DFT results

Formula & Case & Theory & Distance from Cu to each of its 3rd to 4th closest Mg neighbors [angstrom] & Cu–Mg bond-stretching force constant k (3rd–4th closest Mg atoms) [eV/Å²] \\
\hline
rock-salt MgO & Cu_i center, charge +2, 1 unpaired electron & r²SCAN & 2.36 & 6.2 \\